First-principles data

crystal	symmetry	case	functional	magnetic moment per atom [Bohr magnetons per atom]	experiment
FeW<sub>3</sub> (110) surface	Fm-3m, no. 225	8.7 Å film	DFT (PBEsol)	0.41	-
MnCoP (010) surface	Pnma, no. 62	6.8 Å film	DFT-LDA	0.94	-
MnNi2In	Fm-3m	-	DFT (PBE)	1.07	saturation moment per atom = 1.1 μB
Fe<sub>2</sub>Ni	P-3m1, no. 164	-	DFT (PBEsol)	1.97	-
alpha-FeSO<sub>4</sub>	-	-	PBE+U	0.67	-
L12 NiPt<sub>3</sub>	Pm-3m, no. 221	-	DFT (PBEsol)	0.26	-
PdNi<sub>2</sub>	P-3m1, no. 164	-	DFT (PBE)	0.55	-
CuAl2-type CrSb<sub>2</sub> (101) surface	I4/mcm, no. 140	10.6 Å film	DFT (PBEsol)	0.67	-